DFT results

bilayer model 2 of a-SiO2 on top of a-InGaZnO4, O atom (bonded to 2 Ga at 1.88 to 1.94 Å and 1 Zn at 1.93 Å; 2.9 Å from the defect's centre; 3.5 Å into the amorphous InGaZnO4 from the interface) at an O vacancy with added 2 Cl (charge 0; 1.9 Å into the amorphous InGaZnO4 from the interface) in a stack; HSE06 ΔSCF (remark: atoms' shifts narrowly missed their lab check; one small model of the interface; includes a wider rearrangement of the stack); EB − ⟨EB⟩ for O 1s (average taken inside the amorphous InGaZnO4 without the defect): 0.31 eV
gaseous CoH(SiHCl2)Cl2; ωB97X-D3(BJ) (remark: a species has a lower, rearranged form); electric dipole magnitude: 1.67 D
indium gallium oxide (amorphous, 1 In per 2 Ga), O atom (bonded to 2 In and 2 Ga; 2.85 Å from the defect) at interstitial H (charge -1; as H on metal; nearest metals Ga at 1.7 Å, Ga at 1.9 Å, In at 3.3 Å, Ga at 3.4 Å and Ga at 3.4 Å); r2SCAN meta-GGA (remark: such values missed their lab check; a learned potential made the glass; usually not the lowest form at this charge); ¹⁷O quadrupole coupling constant (C_Q): -3.12 MHz; quadrupole asymmetry parameter η: 0.46
monoclinic ZrO2 [P21/c], Ga on Zr's site next to Si on Zr's site, charge -1, C1 symmetry; RPBE at r2SCAN's lattice; ⟨d(Si–O)⟩ over 4 O neighbors of the defect Si: 1.674 Å
a regular Al-O bond near the interface of Al2SiO5 on GaN(0001), 1.1 Å into the amorphous Al2SiO5 from interface 2, the N face, (000-1), of GaN against Al2SiO5, total charge 0, reaction: Al-O + H2 → Al-H + H-O; r2SCAN meta-GGA (remark: one path at one site in one model; the bonds that change differ from those named; not checked against measurements); forward energy barrier: 1.30 eV
tetragonal perovskite BaTiO3, palladium in an interstitial position; HSE06 hybrid DFT (remark: the perfect host is probably unstable at 0 K; a lower state may be missing; a further charge may be stable; a charge may not be stable; this method missed its lab check); highest stable charge state: 3 e
Ir(Me-amd)(CO)2 + N2H4 → Ir(Me-amd)(NH2)2(CO)2 oxidative addition in the gas phase, Me-amd: N,N'-dimethylacetamidinate; ωB97X-D3(BJ); Hirshfeld partial charge on the Ir atom of the first reactant: 0.06 e; bond length r(N–N) for the reacting bond of reactant 2: 1.42 Å; N-N Mayer bond order (reacting bond, second reactant): 1.08; N Hirshfeld charge (reaction site, second reactant): -0.23 e
m-HfO2, complex of titanium incorporated on the hafnium sublattice and yttrium incorporated on the hafnium sublattice, charge 0, spin 1/2, about C1 symmetry, nucleus: O with 1 Ti at 1.87 Å, 1 Hf at 2.13 Å and 1 Y at 2.46 Å, 2.26 Å from the atom with the most spin; HSE06 hybrid DFT (remark: a lower, rearranged state exists); oxygen-17 hyperfine interaction tensor eigenvalue closest to zero: 4.36 MHz; oxygen-17 hyperfine interaction tensor eigenvalue with the middle absolute value: 5.79 MHz; largest-magnitude principal value of the ¹⁷O hyperfine tensor: -130 MHz; A_iso^core(¹⁷O): 39.3 MHz